[PBEsol] zinc silicon nitride(11-20) surface (R3m), 4.6 Å film: nearest-neighbor distance averaged over all atoms = 1.746 Å, slab thickness between the outermost nuclei = 3.606 Å, smallest interatomic separation = 1.645 Å
[MACE-MPA-0 (machine-learned potential)] Al2Ga2GeO8 (C2/m): bulk modulus B_0 = 154 GPa